Computed values

Q: What does r²SCAN give for the (110) facet of ScIr3B (Pm-3m, cubic)?
A: The vacuum work function is 4.65 eV.

Q: What does r²SCAN give for the (311) surface of MnCoB (Pmma)?
A: The vacuum work function is 4.76 eV.

Q: What does r²SCAN give for the (001) facet of MnCu2 (P4/nmm, tetragonal)?
A: The vacuum work function is 4.24 eV.

Q: What does r²SCAN give for the (102) facet of La2ZnO2 (I4/mmm, tetragonal)?
A: The vacuum work function is 2.34 eV.

Task: estimate the r²SCAN result for the (111) surface of MnFe (Pmmn).
Answer: vacuum work function 4.59 eV

Q: What does r²SCAN give for the (013) facet of TiNiGe (Pnma, orthorhombic) (NSP calculation)?
A: The vacuum work function is 4.44 eV.

Q: What does r2SCAN+rVV10 give for the (011) surface of InSn2Sb (Pmmn)?
A: The vacuum work function is 4.43 eV.

Q: What does r²SCAN give for the (010) surface of Ce6Fe2Ga (C2/m)?
A: The vacuum work function is 2.95 eV.

Task: estimate the r²SCAN result for the (110) facet of LaMgCu4 (F-43m, cubic).
Answer: vacuum work function 3.69 eV

Q: What does r²SCAN give for the (01-11) facet of FeIr2 (P-3m1, trigonal)?
A: The vacuum work function is 5.25 eV.

Q: What does r²SCAN give for the (001) facet of Y3Rh2Sb3 (Cmcm, orthorhombic)?
A: The vacuum work function is 4.54 eV.

Task: estimate the r²SCAN result for the (110) facet of ZrMo3N (P4/mmm, tetragonal).
Answer: vacuum work function 4.12 eV

Task: estimate the PBEsol result for the (001) surface of LaTiN2 (P4/nmm).
Answer: vacuum work function 2.71 eV

Q: What does r²SCAN give for the (114) facet of CoNi6Ga (P4/mmm, tetragonal)?
A: The vacuum work function is 4.87 eV.

Q: What does r²SCAN give for the (30-31) facet of Co3Si (P63/mmc, hexagonal)?
A: The vacuum work function is 4.62 eV.

Task: estimate the r²SCAN result for the (10-12) facet of Zr2NiAs2 (P63/mmc, hexagonal) (NSP calculation).
Answer: vacuum work function 3.75 eV